When orthorhombic zinc tin oxide (ZnSnO2) (Imma) is calculated with r²SCAN+D3(BJ), the crystal density is 5.423 g cm⁻³, the average nearest-neighbor distance is 2.047 Å, the a-axis length is 5.420 Å, the b lattice parameter is 5.513 Å, the c lattice constant is 8.859 Å and the mean distance between the zinc site and the 4 closest atoms is 1.995 Å.
We ran DFT (PBEsol) on monoclinic HgZn2Se2Te (Cm) and found that its V/N is 26 A^3/atom.
We ran GFN1-xTB (tight binding) on cubic Nb7Ru intermetallic (Im-3m) (+1.5% uniaxial strain along [001]) and found that its V/N is 18 A^3/atom.
We ran DFT (PBEsol) on rhombohedral SnSi8C (R3m) (at 3 GPa) and found that its V/N is 19 A^3/atom.